{"formula": "Hf3PtS4Te4", "sg": "P2/m", "case": "sheet, 1 layer", "xc": "r2SCAN+D3(BJ)", "calculated VBM–CBM gap [eV]": 0.00}
{"formula": "GdTe2", "sg": "P4/nmm, #129", "case": "(1 0 0) surface, 4.4 Å film", "xc": "DFT (r2SCAN)", "calculated VBM–CBM gap [eV]": 0.00}
{"formula": "Mn2AlSi", "sg": "I4/mmm", "xc": "hybrid DFT (HSE06)", "calculated VBM–CBM gap [eV]": 0.00}
{"formula": "Pd4Sn", "sg": "Fdd2, #43", "case": "(1 0 0) surface, 7.2 Å film", "xc": "hybrid DFT (HSE06)", "calculated VBM–CBM gap [eV]": 0.00}
{"formula": "Y4Ge2N", "sg": "I4/mmm, #139", "case": "(0 0 1) surface, 22.6 Å film", "xc": "TM", "calculated VBM–CBM gap [eV]": 0.00}
{"formula": "Pt5In", "case": "slab cut parallel to the (010) plane, about 12 Å thick, with Ni for the outermost Pt", "xc": "HISS", "calculated VBM–CBM gap [eV]": 0.00}
{"formula": "LaYMg2Cd4", "sg": "P4/mmm, #123", "xc": "DFT (r2SCAN)", "calculated VBM–CBM gap [eV]": 0.00}
{"formula": "Cd3Hg2SeTe4", "sg": "R3m, #160", "xc": "N12-SX", "calculated VBM–CBM gap [eV]": 0.54}
{"formula": "Mg2IrAl3", "sg": "P63/mmc", "xc": "r2SCAN+D3(BJ)-ATM", "calculated VBM–CBM gap [eV]": 0.00}
{"formula": "MgSbSe2I", "sg": "C2/m, #12", "case": "(1 0 0) surface, 13.2 Å film", "xc": "hybrid DFT (HSE06)", "calculated VBM–CBM gap [eV]": 1.55}
{"formula": "Hf2CuGa2", "sg": "P4/mbm, #127", "case": "(1 0 0) surface, 12.7 Å film", "xc": "DFT (LDA)", "calculated VBM–CBM gap [eV]": 0.00}
{"formula": "MgSi2O5", "sg": "Cmcm, #63", "case": "(0 0 1) surface, 9.6 Å film", "xc": "HSE12s", "calculated VBM–CBM gap [eV]": 5.54}
{"formula": "HfSeH2", "sg": "R-3m, #166", "case": "nanosheet, 2 layers", "xc": "r2SCAN+rVV10", "calculated VBM–CBM gap [eV]": 1.05}
{"formula": "Zr3Rh2PdAl2In", "sg": "Amm2, #38", "xc": "hybrid DFT (HSE06)", "calculated VBM–CBM gap [eV]": 0.00}
{"formula": "Al5P2As3", "sg": "C2", "xc": "hybrid DFT (HSE06)", "calculated VBM–CBM gap [eV]": 2.13}
{"formula": "Li5AgCu", "sg": "Imm2, #44", "xc": "HSE12", "calculated VBM–CBM gap [eV]": 0.00}
{"formula": "Co3Cu", "sg": "P4/mmm, #123", "case": "(1 1 0) surface, 5.2 Å film", "xc": "hybrid DFT (HSE06)", "calculated VBM–CBM gap [eV]": 0.00}
{"formula": "MnRhTe", "sg": "F-43m, #216", "case": "(1 1 0) surface, 10.7 Å film", "xc": "DFT (r2SCAN)", "calculated VBM–CBM gap [eV]": 0.00}
{"formula": "Cu2CdSiTe3S", "sg": "Pc, #7", "xc": "hybrid DFT (HSE06)", "calculated VBM–CBM gap [eV]": 1.36}
{"formula": "PtAl3", "sg": "Pnma, #62", "case": "(1 0 0) surface, 6.8 Å film", "xc": "mBEEF", "calculated VBM–CBM gap [eV]": 0.00}
{"formula": "Fr4HfTe4", "sg": "Fmm2, #42", "xc": "hybrid DFT (HSE06)", "calculated VBM–CBM gap [eV]": 2.89}
{"formula": "La2Ni2Ga", "sg": "C2/c, #15", "case": "(0 1 0) surface, 11.0 Å film", "xc": "HSE12", "calculated VBM–CBM gap [eV]": 0.00}
{"formula": "LaCuNiGe2", "sg": "P4/nmm", "xc": "vdW-DF2", "calculated VBM–CBM gap [eV]": 0.00}
{"formula": "BaCdOS", "sg": "P63mc", "case": "(11-20) surface, 6.3 Å film", "xc": "hybrid DFT (HSE06)", "calculated VBM–CBM gap [eV]": 3.10}